Crystal & Space group & System & Method & Remark & Result \\
\hline
α-cristobalite SiO2(101) with 2.4 OSiMe3 and 2.4 OH per nm² & - & Hf atom (bonded to 4 F, and to O of the surface) of intact adsorbed HfF4, coverage 0.61 per nm² & HSE06 ΔSCF on r²SCAN+rVV10 geometries & not checked against measurements; one of several forms of this termination; less sure for a transition metal in a compound & core-level Hf 4f7/2 binding-energy shift (relative to Hf bonded to 4 F in gaseous HfF4) -2.18 eV \\
an isolated pair of neutral Cu and Y atoms & - & lowest electronic state found, head-on collision, by centre-of-mass energy & scalar-relativistic ωB97M-V & not checked against measurements & distance of closest approach (at 1 eV) 1.928 Å; distance of closest approach (at 3 eV) 1.778 Å; distance of closest approach (at 10 eV) 1.531 Å; distance of closest approach (at 30 eV) 1.290 Å; distance of closest approach (at 100 eV) 1.028 Å; distance of closest approach (at 300 eV) 0.807 Å \\
neutral O atom interacting with a neutral Os atom in vacuum & - & lowest-lying state found, unrestricted orbitals & scalar-relativistic r²SCAN & - & net number of unpaired spins (1.1 Å apart) 0.00; net number of unpaired spins (1.2 Å apart) 0.00; net number of unpaired spins (1.3 Å apart) 0.00; net number of unpaired spins (1.4 Å apart) 0.00; net number of unpaired spins (1.5 Å apart) 0.00 \\
amorphous mixed oxide of indium, gallium and zinc in the atomic proportions 1:1:2 & - & O atom (neighbours Zn at 1.88 Å (which has 3 O), Zn at 1.98 Å (4 O), Zn at 2.07 Å (4 O), In at 2.17 Å (6 O); 3.48 Å from the defect) at an O vacancy holding one H (charge -1; as H on metal; the missing O was bonded to 2 In and 2 Zn; nearest metals In at 1.7 Å, Zn at 1.9 Å, Zn at 2.0 Å, Zn at 2.6 Å and Zn at 3.3 Å) & DFT-r2SCAN & not checked against measurements; a learned potential made the glass; it may ionize in a larger cell; metals trap two of the electrons, and in HSE06 such forms are almost never as stable as charge +1; includes a lasting rearrangement of the glass; without the cell's charged background, about 0.2 eV higher per unit of positive charge; with the core hole its sign may differ & initial-state O 1s binding-energy shift (relative to its element's mean in the defect-free film) 0.23 eV; initial-state O 1s binding-energy shift (relative to the same atom without the defect) 0.90 eV \\
clean (0001) facet of Ru & - & RuO4 adsorbed on a full inhibitor layer of trichloro(propyl)silane (bound by Si(nPr)Cl3 → SiC3H7Cl* + 2 Cl*; 1.3 per nm²), at a gas pressure of 10 Pa, in a 1.57 nm² simulation cell & transition-state theory on optB88-vdW//r²SCAN+rVV10 & not checked against measurements; with estimated vibrations & log10 of the equilibrium fractional coverage by the intact molecule, ignoring reactions (250 °C) 0.0 \\
amorphous HfF4 & - & reaction Hf(CO)2* + 4 F* → Hf vacancy + HfF4(CO)2(g) at a top Hf atom (originally bonded to 6 F), 1.39 nm² cell & ωB97M-V//r²SCAN+rVV10 & not checked against measurements; a state may be metastable; one site of one small amorphous model & desorption energy of the etch product 3.02 eV \\
gas-phase reaction MoF5(NMe2) → MoF5 + NMe2 & - & - & a collision-limit estimate on r²SCAN-D4//PBE0-D3(BJ) & not checked against measurements & log10 of an upper bound on the high-pressure rate constant in s⁻¹ (200 °C) -4.5; log10 of an upper bound on the high-pressure rate constant in s⁻¹ (300 °C) -0.2; log10 of an upper bound on the high-pressure rate constant in s⁻¹ (400 °C) 2.8 \\
neutral Cr atom interacting with a neutral Ni atom in vacuum & - & energy: CM frame, scattering: classical, potential: repulsive part, state: lowest found & scalar-relativistic ωB97M-V & not checked against measurements & momentum-transfer cross section (at 100 eV) 3.04 Å²; momentum-transfer cross section (at 300 eV) 1.89 Å²; momentum-transfer cross section (at 1000 eV) 1.02 Å²; momentum-transfer cross section (at 3000 eV) 0.541 Å² \\
gas-phase dissociation SiH2(iPr) → SiH2 + iPr & - & - & B2GP-PLYP-D3(BJ)//ωB97X-D3(BJ) & not checked against measurements & bond dissociation energy at 0 K 2.47 eV \\
uncovered (111) face of aluminum & - & N atom (bonded to 3 Al of the surface) of adsorbed atomic N, surface coverage 0.91 nm⁻² & PBEsol ΔSCF on r²SCAN+rVV10 geometries & its lab check passed, but had no case like this & core-level N 1s binding energy (from the Fermi level, calibrated to one measured line) 395.83 eV \\
single yttrium adatom on suspended monolayer MoS2 (1H polytype) without defects & - & at the highest point of the minimum-energy path through the sheet & r²SCAN+rVV10 & - & deformation energy of the sheet 8.98 eV \\
amorphous form of InGaZnO4 & - & Ga atom (bonded to 4 O; 3.92 Å from the defect) at an O vacancy (charge 0; the missing O was bonded to 3 In and 1 Ga; nearest metals Ga at 1.4 Å, In at 1.9 Å, In at 2.2 Å, In at 2.6 Å and Ga at 3.4 Å) & DFT-r2SCAN & not checked against measurements; a learned potential made the glass; with the core hole its sign may differ & initial-state Ga 1s binding-energy shift (relative to its element's mean in the defect-free film) -0.07 eV; initial-state Ga 1s binding-energy shift (relative to the same atom without the defect) 0.03 eV \\
lone Co adatom on an Ni-doped Co(0001) surface (1/4 of top-layer sites substituted) & - & - & r²SCAN+rVV10 & this method missed its lab check on metal adatoms; the added element's arrangement is assumed & adsorption energy from the free atom (negative if bound) -3.798 eV \\
tungsten silicide (WSi2) & I4/mmm, No. 139 & substitutional B (B_W) in the off-centre configuration & DFT-PBEsol & not checked against measurements & formation energy relative to that of B's most stable site (extreme W-rich limit, where a native defect costs no energy) 7.79 eV; formation energy relative to that of B's most stable site (extreme Si-rich limit, where a native defect costs no energy) 0.00 eV; formation energy relative to that of B's most stable site (chemical potentials midway between their two extremes) 3.85 eV \\
non-crystalline HfO2 layer over a non-crystalline InGaZn4O7 underlayer & - & Hf atom (bonded to 5 O at 1.96 to 2.24 Å; 2.1 Å from the defect's centre; 0.6 Å into the amorphous HfO2 from the interface) at an O vacancy with added NH (charge +4; 0.4 Å into the amorphous InGaZn4O7 from the interface) in a stack & DFT-HSE06 & one small model of the interface; includes a wider rearrangement of the stack; atoms move off their sites; the passivant doesn't stay bonded at the defect & intrinsic-atomic-orbital (IAO) charge of Hf (ground state) 1.50 e \\
the gas-phase reaction Ga(iPr)3 + H2O → Ga(iPr)2(OH) + C3H8 & - & - & PBE0-D3(BJ) & not checked against measurements & reaction enthalpy at 298 K -91.9 kJ/mol; reaction entropy at 298 K and 1 bar 25 J/(mol K) \\